{"formula": "Si4GeC3", "sg": "No. 215", "xc": "PW91", "remark": "doubtful", "density of electronic states g(E) within roughly 0.2 eV on either side of the Fermi level [states/eV per atom]": 0.105}
{"formula": "Nb2CO", "sg": "No. 187", "case": "+3% shear deformation between [11-20] and [1-100]", "xc": "GGA-PBE", "density of electronic states g(E) within roughly 0.2 eV on either side of the Fermi level [states/eV per atom]": 0.114, "E(ε) − E(0) [meV per atom]": 4.490, "shearing stress [GPa]": 4.384}
{"formula": "TiNi2In", "sg": "Fm-3m", "case": "+0.75% biaxial strain in the (001) plane", "xc": "GGA-PBEsol", "density of electronic states g(E) within roughly 0.2 eV on either side of the Fermi level [states/eV per atom]": 0.868, "mean Fermi velocity ⟨vF⟩ [10⁵ m/s]": 2.804, "E(ε) − E(0) [meV per atom]": 0.688, "average in-plane stress (tensile positive) [GPa]": 1.069}
{"formula": "ordered Mg0.5Cd0.5", "sg": "No. 227", "xc": "GGA-PBEsol", "density of electronic states g(E) within roughly 0.2 eV on either side of the Fermi level [states/eV per atom]": 0.371, "mean Fermi velocity ⟨vF⟩ [10⁵ m/s]": 12.26}
{"formula": "WGeSi", "sg": "No. 107", "case": "+3% isotropic strain within the (001) plane", "xc": "GGA-PBE", "density of electronic states g(E) within roughly 0.2 eV on either side of the Fermi level [states/eV per atom]": 0.145, "E(ε) − E(0) [meV per atom]": 34.07, "average in-plane stress (tensile positive) [GPa]": 11.85}
{"formula": "Sr2CuCrO4 (strontium copper chromium oxide)", "sg": "No. 123", "xc": "GGA-PBEsol", "remark": "not the ground state", "density of electronic states g(E) within roughly 0.2 eV on either side of the Fermi level [states/eV per atom]": 0.357, "spin polarisation near the Fermi level [%]": 66.11, "largest single-site spin moment (m_max) [Bohr magnetons]": 3.112}
{"formula": "TaNiAl2 intermetallic", "sg": "No. 139", "case": "under 6 GPa pressure", "xc": "optB88-vdW", "density of electronic states g(E) within roughly 0.2 eV on either side of the Fermi level [states/eV per atom]": 0.809, "mean Fermi velocity ⟨vF⟩ [10⁵ m/s]": 2.697}
{"formula": "LaNiHgSi (lanthanum nickel mercury silicide)", "sg": "No. 65", "case": "constrained to the LaNiZnSi lattice", "xc": "PW91", "density of electronic states g(E) within roughly 0.2 eV on either side of the Fermi level [states/eV per atom]": 0.645}
{"formula": "YAl2Si2 (yttrium aluminum silicide)", "sg": "No. 164", "case": "+2.4% uniaxial strain parallel to [1-100]", "xc": "PW91", "density of electronic states g(E) within roughly 0.2 eV on either side of the Fermi level [states/eV per atom]": 0.316}
{"formula": "ReSSe", "sg": "P-3m1", "case": "on the lattice of WSSe", "xc": "SCAN", "density of electronic states g(E) within roughly 0.2 eV on either side of the Fermi level [states/eV per atom]": 0.650}
{"formula": "Nb4Te3 (niobium telluride)", "sg": "No. 166", "case": "constrained to the Bi4Te3 lattice", "xc": "rVV10", "remark": "doubtful", "density of electronic states g(E) within roughly 0.2 eV on either side of the Fermi level [states/eV per atom]": 0.867}
{"formula": "PtAl7 intermetallic", "sg": "No. 47", "xc": "GGA-PBE", "density of electronic states g(E) within roughly 0.2 eV on either side of the Fermi level [states/eV per atom]": 0.331}
{"formula": "NiCuAl intermetallic", "sg": "No. 107", "case": "-2% isotropic strain within the (100) plane", "xc": "RPBE", "density of electronic states g(E) within roughly 0.2 eV on either side of the Fermi level [states/eV per atom]": 0.454, "mean Fermi velocity ⟨vF⟩ [10⁵ m/s]": 6.525}
{"formula": "La2NiHfO6", "sg": "P4/mmm", "xc": "GGA-PBEsol", "density of electronic states g(E) within roughly 0.2 eV on either side of the Fermi level [states/eV per atom]": 0.178, "spin polarisation near the Fermi level [%]": 11.93, "largest single-site spin moment (m_max) [Bohr magnetons]": 0.422}
{"formula": "CaZr2Pb2 intermetallic", "sg": "No. 129", "xc": "GGA-PBEsol", "density of electronic states g(E) within roughly 0.2 eV on either side of the Fermi level [states/eV per atom]": 1.267}
{"formula": "ordered In0.25Ga0.75P0.75Sb0.25", "sg": "No. 25", "case": "-1.2% uniaxial strain parallel to [100]", "xc": "GGA-PBE", "remark": "doubtful", "density of electronic states g(E) within roughly 0.2 eV on either side of the Fermi level [states/eV per atom]": 0.030}